Simulation summary

Sb2Te3, recoiling Sb atom, tetradymite structure, 6-fold coordinated by Te, 140-atom supercell at 0 K, r2SCAN+rVV10 lattice constants, recoil ~3° from [11-20] and 43° from a bond direction, impact parameter 0.2 Å with the Sb atom 4.3 Å ahead by r2SCAN molecular dynamics (remark: not checked against measurements; an atom ends near the limit at which its site counts as vacant) => threshold displacement energy for Frenkel pair formation (not necessarily involving the struck atom) 7.24 eV
hydroxylated monoclinic HfO2(001), with 7.6 bridging OH per nm², ordered monolayer of the aminosilane C8H21NSi (O-H* + R-SiMe2(NMe2) → O-SiMe2R* + HNMe2, R = butyl), 2.53 molecules per nm², 2 per cell by optB88-vdW on rev-vdW-DF2 geometries (remark: not checked against measurements) => ΔE_rxn per molecule (vs uncoated surface + gas, negative if favourable) -1.22 eV
shorted capacitor of wurtzite Al0.67Sc0.33N (0001) on Pt(111) and under Nb-ended NbN(111), 8 cation planes thick, ordered alloy with zigzag chains of the rarer cation, fcc Pt and rock-salt NbN strained to fit the film, abrupt single-domain model, at the top electrode by TASK on r2SCAN+rVV10 geometries (remark: the same calculation in r2SCAN+rVV10 missed its lab check; the top electrode is strained by up to 5.0%; a band edge is near the Fermi level in r2SCAN+rVV10, so carriers may spill into the film; includes any change in the interface's bonding) => Φ_n(P away from electrode) − Φ_n(P toward electrode) 1.02 eV
O/Si0.5Ge0.5(100)-p(2×2) (buckled dimers) at 0.8 O nm⁻², from the clean surface, reaction O(g) → O(surface), periodic surface cell, 1.23 nm² in area by RPBE//r2SCAN+rVV10 (remark: r2SCAN+rVV10 missed its lab check on metals; a rebuilt layer, which a real surface needn't reach; one random arrangement of the alloy) => mean reaction energy between zero coverage and this coverage -6.10 eV
zinc-blende InP (space group F-43m), hydrogen–beryllium complex (H_i–Be_In), charge 0, atom: P with 1 H at 1.42 Å and 3 In at 2.57 Å, 1.4 Å from the defect by r2SCAN ΔSCF (remark: such values missed their lab check, which had only other elements; one k-point can split like atoms by about 0.3 eV) => P 2p binding energy shift with respect to the pristine bulk 0.62 eV, initial-state term of ΔE_B(P 2p) (defective minus perfect crystal) 0.36 eV, final-state contribution to the P 2p core-level shift relative to the perfect crystal 0.26 eV
one F atom on free-standing graphene with a divacancy whose 4 rim atoms each carry one H by transition-state theory on RPBE-D3(0) on r2SCAN+rVV10 geometries (remark: not checked against measurements; the highest hop lies on one face, not in the crossing; rough, by a factor of ten or more; no tunnelling) => log₁₀(k/s⁻¹) for through-sheet barrier crossing from the landing site at 25 °C -14.7, log₁₀(k/s⁻¹) for through-sheet barrier crossing from the landing site at 400 °C 0.9
amorphous indium zinc oxide with an atomic In:Zn ratio of 1:2, O atom (bonded to 2 In and 1 Zn; 3.60 Å from the defect) at interstitial H (charge -1; as a hydroxyl; nearest metals Zn at 2.5 Å, In at 2.8 Å, Zn at 2.9 Å, Zn at 3.1 Å and In at 3.1 Å) by DFT (r2SCAN) (remark: such values missed their lab check; a learned potential made the glass; it may ionize in a larger cell; metals trap two of the electrons, and in HSE06 such forms are almost never as stable as charge +1) => ¹⁷O quadrupole coupling constant (C_Q) 4.82 MHz, EFG asymmetry parameter η 0.14
pristine (0001) facet of β-phase Si3N4, Si atom (bonded to 2 C and 2 N, and to N of the surface) of intact adsorbed SiMe2(NMe2)2, surface coverage 0.67 nm⁻² by HSE06 ΔSCF on r2SCAN+rVV10 geometries (remark: its lab check passed, but had no case like this; the surface is metastable, as it has a lower form; at best metastable, as a reacted form is lower) => Si 2p3/2 BE (vs. E_vac of the adsorbate-free surface, one-point calibration to experiment) 107.89 eV, binding energy offset of the silicon 2p3/2 photoemission peak from the substrate's own peak 1.07 eV